First-principles data

According to optB88-vdW//rev-vdW-DF2, the surface step MoO$_{2}$Cl$_{2}$* + Al* → MoO$_{2}$Cl* + AlCl* on the (110) face of molybdenum (remark: this method puts whole depositions too far uphill) has a Δ$_{r}$E for separately adsorbed species of -0.10 eV.

According to r2SCAN+rVV10, the reaction [C5H6O2]H* + Hf(OtBu)4 → [C5H6O2]Hf(OtBu)3* + tBuOH (Hf(OtBu)4 = tetrakis(tert-butoxo)hafnium) at a full inhibitor layer of acetylacetone (enol) (bound by Hacac → C5H7O2* + ½ H2; 2.5 per nm²), less one molecule per cell, on clean (0001) surface of ruthenium (supercell area of 1.57 nm²) (remark: not checked against measurements; the separated products may be too high) has a ΔE$_{r}$ for non-interacting reactants going to non-interacting products of -1.13 eV.